DFT results

[r2SCAN] AlNiTi2 (P4/mmm): mean Bader basin volume (Ti) = 11.4 Å³, mean Bader basin volume (Ni) = 16.7 Å³, mean Bader basin volume (Al) = 19.3 Å³
[r2SCAN] Al5Ir2Sr (Immm): mean Bader basin volume (Sr) = 19.2 Å³, mean Bader basin volume (Ir) = 40.6 Å³, mean Bader basin volume (Al) = 10.4 Å³